First-principles data

Calculations on free-standing monolayer GaS with dielectric-dependent range-separated hybrid r2SCAN yield a calculated band gap of 4.29 eV.

Calculations on the (121) twin boundary in monoclinic HfO2 with r²SCAN (remark: from thin grains and few k-points, so it can be tenths of an eV off) yield a calculated band gap of 4.51 eV.

With r²SCAN, we obtain for an ordered alloy with oxygen at a site fraction x = 1/16 on the silicon sublattice of Si [Fd-3m] (neutral Imm2 Si<sub>15</sub>O cell, uniaxial tension along [111], other stress components relaxed) (remark: the cell distorts with no load, and only one orientation of that was followed; on a k-mesh that may miss the band edges) a calculated band gap (from the highest filled to the lowest empty level, so zero if the guest adds carriers, at 0% tensile strain) of 1.12 eV, a calculated band gap (from the highest filled to the lowest empty level, so zero if the guest adds carriers, at 1% tensile strain) of 1.10 eV, a calculated band gap (from the highest filled to the lowest empty level, so zero if the guest adds carriers, at 2.5% tensile strain) of 1.03 eV, a calculated band gap (from the highest filled to the lowest empty level, so zero if the guest adds carriers, at 5% tensile strain) of 0.90 eV, a calculated band gap (from the highest filled to the lowest empty level, so zero if the guest adds carriers, at 7.5% tensile strain) of 0.76 eV and a calculated band gap (from the highest filled to the lowest empty level, so zero if the guest adds carriers, at 10% tensile strain) of 0.58 eV.

With HSE06 on r2SCAN geometries, we obtain for an ordered alloy with silicon at a site fraction x = 1/8 on the nitrogen sublattice of GaN [P6<sub>3</sub>mc] (wurtzite phase, neutral Ga<sub>8</sub>N<sub>7</sub>Si cell with P3m1 symmetry, under uniaxial tensile stress in the [0001] direction) (remark: on a coarse k-mesh that may miss the band edges) a band gap (from the highest filled to the lowest empty level, so zero if the guest adds carriers, at r2SCAN's highest stress) of 0.00 eV.

Calculations on the Σ9 (114)[1-10] symmetric tilt grain boundary in diamond-cubic Ge with HSE06 (remark: from thin grains and few k-points, so it can be tenths of an eV off; a lower structure may exist; may depend on the cell's size; the boundary is a wide layer) yield a calculated band gap of 1.20 eV, a highest occupied level relative to the bulk valence band maximum of -0.36 eV and a lowest empty level relative to the bulk conduction band minimum of 0.14 eV.

With r²SCAN, we obtain for Al2O3 [R-3c] (corundum-type structure, in tension along [2-1-10], other stresses relaxed) (remark: on a k-mesh that may miss the band edges) a calculated band gap (at 0% tensile strain) of 7.19 eV, a calculated band gap (at 1% tensile strain) of 7.07 eV, a calculated band gap (at 2.5% tensile strain) of 6.88 eV, a calculated band gap (at 5% tensile strain) of 6.52 eV, a calculated band gap (at 7.5% tensile strain) of 6.14 eV and a calculated band gap (at 10% tensile strain) of 5.77 eV.

Calculations on an ordered alloy with boron at a site fraction x = 1/8 on the aluminum sublattice of AlN [P6<sub>3</sub>mc] (hexagonal wurtzite, P3m1-symmetric Al<sub>7</sub>BN<sub>8</sub> cell with no net charge, shear deformation in the (10-10)[-12-10] system, otherwise stress-free) with r²SCAN (remark: on a k-mesh that may miss the band edges; past the peak, where the crystal may have given way) yield a calculated band gap (from the highest filled to the lowest empty level, so zero if the guest adds carriers, at 13% shear strain) of 4.20 eV.

With r²SCAN, we obtain for Si<sub>3</sub>N<sub>4</sub> [P6<sub>3</sub>/m] (β-Si<sub>3</sub>N<sub>4</sub> type, pure shear stress on the (0001) plane in the [-12-10] direction) (remark: on a k-mesh that may miss the band edges) a calculated band gap (at 17.5% shear strain) of 4.55 eV, a calculated band gap (at 21% shear strain) of 4.31 eV, a calculated band gap (at 24.5% shear strain) of 4.05 eV, a calculated band gap (at 28% shear strain) of 3.74 eV and a calculated band gap (at 28.9% shear strain) of 3.55 eV.